First-principles data

SevenNet-0 (machine-learned potential) gives monoclinic Bi<sub>3</sub>SbTe<sub>2</sub> in C2/c, no. 15 (remark: doubtful: it relaxed to a cell whose proportions differ from the given one's by over 8%) a lowest optical phonon at the zone centre (negative if imaginary) of -43.31 cm⁻¹.
DFT-PBEsol gives tetragonal Sr<sub>4</sub>SbTe<sub>2</sub>Cl in I4/mmm, no. 139 a lowest optical phonon at the zone centre (negative if imaginary) of 39.67 cm⁻¹.
DFT-PBEsol predicts that rhombohedral IrRh<sub>2</sub>Pt in R-3m, no. 166 has a lowest optical phonon at the zone centre (negative if imaginary) of 67.40 cm⁻¹.
MACE-MPA-0 (machine-learned potential) gives trigonal CsInVCl<sub>6</sub> in P312, no. 149 (remark: not the ground state) a lowest optical phonon at the zone centre (negative if imaginary) of 44.02 cm⁻¹.
DFT-PBEsol predicts that orthorhombic PtPdSi<sub>2</sub> in Pmc2<sub>1</sub>, no. 26 has a lowest optical phonon at the zone centre (negative if imaginary) of 55.88 cm⁻¹.
MACE-MPA-0 (machine-learned potential) gives hexagonal ordered Hf<sub>0.5</sub>Zr<sub>0.5</sub>B<sub>2</sub> in P6/mmm, no. 191 a lowest optical phonon at the zone centre (negative if imaginary) of 172.8 cm⁻¹.
SevenNet-l3i5 (machine-learned potential) predicts that Zn5Se2Te3 in Imm2 has a lowest optical phonon at the zone centre (negative if imaginary) of 41.40 cm⁻¹.
MACE-MPA-0 (machine-learned potential) gives tetragonal Ni<sub>3</sub>ZnAl<sub>2</sub> in P4/mmm, no. 123 a lowest optical phonon at the zone centre (negative if imaginary) of 124.3 cm⁻¹.
DFT-PBEsol gives hexagonal Ti<sub>3</sub>ZnN in P6<sub>3</sub>/mmc, no. 194 a lowest optical phonon at the zone centre (negative if imaginary) of 127.9 cm⁻¹.
EAM (force field) gives tetragonal Cu<sub>8</sub>Al in I4/mmm, no. 139 a lowest optical phonon at the zone centre (negative if imaginary) of 135.9 cm⁻¹.
MACE-MPA-0 (machine-learned potential) gives tetragonal Pd<sub>7</sub>In in I4/mmm, no. 139 a lowest optical phonon at the zone centre (negative if imaginary) of 92.60 cm⁻¹.
DFT-PBEsol gives tetragonal ScZrRuIn in P4mm, no. 99 a lowest optical phonon at the zone centre (negative if imaginary) of 106.3 cm⁻¹.
MACE-MPA-0 (machine-learned potential) gives Ca6IrAg5 in Cmmm a lowest optical phonon at the zone centre (negative if imaginary) of 32.05 cm⁻¹.
DFT-PBEsol gives tetragonal ordered In<sub>0.2</sub>Ga<sub>0.8</sub>Sb in I-4, no. 82 a lowest optical phonon at the zone centre (negative if imaginary) of 59.10 cm⁻¹.
rVV10 gives SnPt3S8 in P2/m a lowest optical phonon at the zone centre (negative if imaginary) of 57.45 cm⁻¹.
DFT-PBEsol predicts that monoclinic CsVS<sub>2</sub> in C2/c, no. 15 has a lowest optical phonon at the zone centre (negative if imaginary) of 46.11 cm⁻¹.